First-principles data

Crystal, Space group, Theory, Shear modulus μ [GPa], Elastic modulus [GPa]
Nb3HfSe2, Cm, r2SCAN+rVV10, 54, 138
Fe12VO4(PO4)7, P1, r2SCAN+U, 41, 108
In3Mg2As3Te2, Imm2, r2SCAN+rVV10, 21, 54
Cr8Mn, I4/mmm, PBEsol, 137, 348
Hf4Sc19LaN24, I4/mmm, r2SCAN, 165, 395
Pd2PtAl6, P1, r2SCAN, 54, 141
Ir8Ta5Ti3Li3Si8, R3m, r2SCAN, 97, 253
Cu2Pt19Ir3Si12, P-42m, r2SCAN, 74, 200